Simulation summary

Formula, Space group, Case, Theory, Remark, Result
AlLa2Pt4Zn3, "P-4m2, #115", "neutral La on the Pt site (LaPt) (site 2 of 3), 30-atom cell, from the pure elements", r2SCAN, -, E_f 2.32 eV
Se2TeZn3, "Cc, #9", "(010) surface, 18.4 Å film", PBEsol, -, E_surf 0.36 J m-2
Nb11W, "Immm, #71", "neutral Nb vacancy (VNb) (site 3 of 5), 36-atom cell", PBEsol, -, mean density of states in a window of roughly ±0.4 eV centred on E_F 1.280 states/eV per atom
InNb4Se4Te4, "F-43m, #216", "neutral Nb vacancy (VNb), 52-atom cell, from the pure elements", PBEsol, "doubtful: the cells may differ in a second way, such as a distortion that only some of them made, so their differences needn't come from the stated change", E_f 2.76 eV
FeZn2, "I41/amd, #141", "(001) surface, 16.3 Å film", PBEsol, -, mean density of states in a window of roughly ±0.2 eV centred on E_F 0.607 states/eV per atom; spin polarisation in the vicinity of the Fermi level -48.26 %; maximum local spin moment 2.314 μ_B
CdMg3SeTe3, "Amm2, #38", -, PET-OMAD-S+D3(BJ) (machine-learned potential), -, average volume per atom 30.6 Å^3/atom
Ir2LaMg4, "P42/mnm, #136", "(001) surface, 10.0 Å film", vdW-DF, -, electron work function 3.04 eV
ScCu4Ga3O8, P2/m, "Cd substituting for Ga (site 3 of 3), 1 in 6", r²SCAN+D3(BJ)-ATM, -, net spin magnetic moment per cell 1 μ_B; maximum local spin moment 0.123 μ_B
La2Ru2GeSi, P4mm, -, MACE-MPA-0 (machine-learned potential), -, elastic stiffness coefficient c44 22.79 GPa; isotropic Poisson ratio (VRH) 0.212; longitudinal wave speed c_L in a polycrystal 3.708 km/s; aggregate shear-wave velocity V_S 2.241 km/s; Debye temperature from elastic wave velocities 263.3 K
BiI2S2Sb, "Pmn21, #31", "atomically thin sheet, 2 layers", HSE06@PBE, -, E_vac − E_VBM 6.11 eV
ZrPtIn, F-43m, -, PET-OMat-S (machine-learned potential), without LO-TO splitting, maximum zone-center phonon frequency (no LO-TO splitting) 165 1/cm
Li3O4U, "I4/mmm, #139", "neutral U vacancy (VU), 40-atom cell", LDA+U, -, net spin magnetic moment per cell 0.999 μ_B; maximum local spin moment 0.325 μ_B
Al4CN2O, "I-42m, #121", "neutral N vacancy (VN), 40-atom cell", HSE06, -, calculated largest gap near E_F 2.451 eV; calculated ε(lowest unoccupied) − ε(highest occupied) 0.000 eV
Cr2TaW, "Fm-3m, #225", "(110) surface, 4.3 Å film", PBEsol, -, electron work function 4.57 eV
Ir8Rh, "I4/mmm, #139", -, SevenNet-0 (machine-learned potential), -, average volume per atom 14.5 Å^3/atom
Cu4GdYb, "I-4m2, #119", -, TM, doubtful: it includes the strain energy of another functional's geometry, "energy of mixing ΔE_mix (reference states: YbCu2 and GdCu2, both in space group Fd-3m) -6.875 meV atom⁻¹"